First-principles data

DFT-PBEsol run on (0001) surface of β-Si3N4 bearing 6.0 NH2 and 6.0 NH per square nanometer, band of the N-H stretch of hydrogen-bonded NH bonded to two Si (one mode per cell) at the reacting site after the step N-HfCl3* + NH3 → N-HfCl2(NH2)* + HCl (earlier: HfCl4 binds at N-H and loses Cl as HCl), 1.5 nm² cell (remark: not checked against measurements; the product may have lower forms) finished: infrared intensity (per cell, field normal to the surface) = 53 km/mol
r2SCAN+rVV10 run on amorphous SiO2 surface with 4.1 OH groups per nm², band of the rock of CH3 bonded to Si (mixed with the motion of the slab's own bonds; antisymmetric Si-C stretch of CH3 bonded to Si; the 3rd highest in wavenumber of 3 such; one mode per cell) at the reacting site after the step O-H* + O-SiMe2(NMe2)* → (O)2SiMe2* + HNMe2 (earlier: SiMe2(NMe2)2 binds at O-H and loses NMe2 as HNMe2), 1.5 nm² cell (remark: not checked against measurements; one small patch, and a learned potential made the glass; the product may have lower forms; less sure, as it couples to atoms that were held) finished: infrared intensity (per cell, field normal to the surface) = 0.1 km/mol
rev-vdW-DF2 run on otherwise H-terminated Si(001)-2×1, band of the twist of SiH2 bonded to C and Ge (mixed with the rock of CH3 bonded to Si; one mode per cell) at the reacting site after the step SiH3CH3(g) → SiH2CH3* + H* (at the two atoms of one dimer (bare Ge and bare Ge)), 2.4 nm² cell (remark: not checked against measurements; the product may have lower forms) finished: infrared intensity (per cell, field normal to the surface) = 0.0 km/mol
r2SCAN+rVV10 run on hydroxyl-terminated monoclinic HfO2(-111) with 2.3 terminal and 2.3 bridged OH per nm², band of the bend of OH bonded to two Hf (the highest in wavenumber of 3 such; one mode per cell) at the reacting site after the step OH* + EtSH → SEt* + H2O, 1.3 nm² cell (remark: not checked against measurements; the product may have lower forms) finished: infrared intensity (per cell, field normal to the surface) = 1.3 km/mol